We ran r2SCAN+rVV10 on a top Sn atom (originally bonded to 6 F) carrying 1 py (py = pyridine) on (001)-oriented SnF4 surface (1.65 nm² cell) and found that its q_Bader(Sn) is 2.77 e, its Q_Bader(ligands, total) is 0.32 e, its outward relaxation of the Sn atom is 0.10 angstrom, its shortest Sn–surface bond length is 2.08 angstrom and its number of remaining Sn–surface bonds is 5. We ran r2SCAN meta-GGA on Sn on Si's site in 4H-SiC (space group P63mc) (on the 2b site with 4 C neighbours at a mean 1.89 Å) and found that its net atomic charge of Sn from Bader analysis, defect charge state 0 is 1.60 e. When Sn(Mg) in periclase (MgO) is calculated with r2SCAN meta-GGA, the net atomic charge of Sn from Bader analysis, defect charge state +2 is 2.50 e and the net atomic charge of Sn from Bader analysis, defect charge state 0 is 1.35 e. We ran r2SCAN+rVV10 on Sn(In) in zinc-blende InSb and found that its net atomic charge of Sn from Bader analysis, defect charge state +1 is 0.42 e. When a top Sn atom (originally bonded to 5 O) carrying 1 acac (the surface has 1 H on its O atoms) on bare (110) surface of rutile SnO2 (1.29 nm² cell) is calculated with r2SCAN+rVV10 (remark: sensitive to the slab's thickness), the q_Bader(Sn) is 2.62 e, the Q_Bader(ligands, total) is -0.65 e, the outward relaxation of the Sn atom is 0.13 angstrom, the shortest Sn–surface bond length is 2.04 angstrom and the number of remaining Sn–surface bonds is 5. When Sn(Ta) in B-Ta2O5 is calculated with r2SCAN meta-GGA, the net atomic charge of Sn from Bader analysis, defect charge state 0 is 2.66 e and the net atomic charge of Sn from Bader analysis, defect charge state -1 is 2.65 e. When Sn(Ga) in Ga1 In1 O4 Zn1 (space group R3m) is calculated with r2SCAN meta-GGA, the net atomic charge of Sn from Bader analysis, defect charge state +1 is 2.52 e. We ran r2SCAN meta-GGA on Sn on Sc's site in ScAl7N8 (space group Cm) (an ordered alloy) (remark: this charge state isn't settled) and found that its net atomic charge of Sn from Bader analysis, defect charge state +1 is 2.07 e and its net atomic charge of Sn from Bader analysis, defect charge state -1 is 1.06 e. When Sn on P's site in zinc-blende BP (space group F-43m) is calculated with r2SCAN meta-GGA, the net atomic charge of Sn from Bader analysis, defect charge state 0 is 0.77 e and the net atomic charge of Sn from Bader analysis, defect charge state -1 is 0.76 e. When Sn(Ti) in ordered PbZr0.5Ti0.5O3 (space group R3m) is calculated with r2SCAN meta-GGA, the net atomic charge of Sn from Bader analysis, defect charge state 0 is 2.61 e. We ran r2SCAN meta-GGA on Sn(Y) in cubic Y2O3 (space group Ia-3) (on the 8a site with 6 O neighbours at a mean 2.28 Å) and found that its net atomic charge of Sn from Bader analysis, defect charge state +1 is 2.52 e, its net atomic charge of Sn from Bader analysis, defect charge state -1 is 1.39 e, its net atomic charge of Sn from Bader analysis, defect charge state -2 is 0.81 e and its net atomic charge of Sn from Bader analysis, defect charge state -3 is 0.27 e.